DFT results

[transition-state theory on rev-vdW-DF2//r2SCAN+rVV10 (no better than guessing on published processes)] pristine W(110) compared to a-SiO2 with a surface OH density of 4.1 per nm², initial uptake of trimethylaluminium after the inhibitor aniline (100 Pa; a layer with a one-molecule gap in each cell wherever it stays), at 10 Pa precursor (remark: this method missed its lab check on sticking probabilities; first steps on ideal surfaces, not a film's selectivity; one patch of a glass that a learned potential made; the slab has a lower form; this approach missed its lab check on selectivity; uptake on W(110) may be too high): log10 of the uptake rate on W(110) over that on SiO2 (150 °C) = 0.0, log10 of the uptake rate on W(110) over that on SiO2 (250 °C) = 0.0, log10 of the uptake rate on W(110) over that on SiO2 (350 °C) = -0.2